{"compound": "Mg2La3Cd", "space_group": "Amm2", "method": "GGA-PBEsol", "remark": "doubtful: the cell and its end members may not have kept one structure", "enthalpy of mixing ΔH_mix from the I4/mmm end members MgLa2 and MgCd2 [meV/atom]": -63.30}